* Li$_2$BiPuO$_6$ (R$\bar{3}$, #148): hybrid DFT (HSE06) calculated bandgap energy 2.11 eV
* AuRhS$_2$ (R$\bar{3}$m, #166): hybrid DFT (HSE06) calculated bandgap energy 1.61 eV
* AgAu$_5$Ge (P4/mmm, #123): hybrid DFT (HSE06) calculated bandgap energy 0.00 eV
* MnSb$_2$S$_4$ (C2/m, #12): hybrid DFT (HSE06) calculated bandgap energy 1.69 eV [lab value: MnSb2S4 (phase not stated): band gap = 1.0 eV (600 to 750 K, thermal gap, electrical conductivity)]
* HfTi3N2 (Amm2): hybrid DFT (HSE06) calculated bandgap energy 0.00 eV
* Sr$_2$RuN$_2$ (C2/m, #12): hybrid DFT (HSE06) calculated bandgap energy 0.00 eV
* Mn$_3$PaSe$_6$ (R3, #146): DFT (r2SCAN) calculated bandgap energy 0.00 eV
* Eu$_2$Re$_6$S$_{11}$ (R$\bar{3}$c, #167): DFT (r2SCAN) calculated bandgap energy 0.75 eV
* Rb$_3$TbDy$_2$O$_6$ (C2/m, #12): hybrid DFT (HSE06) (remark: 4f levels left out) calculated bandgap energy 5.06 eV
* zinc-blende BePo (F-43m): hybrid DFT (HSE06) calculated bandgap energy 2.24 eV
* RbCuSe$_4$ (P2$_1$2$_1$2$_1$, #19): hybrid DFT (HSE06) calculated bandgap energy 1.84 eV
* NbW$_4$Ir$_5$ (P4/mmm, #123): DFT (r2SCAN) calculated bandgap energy 0.00 eV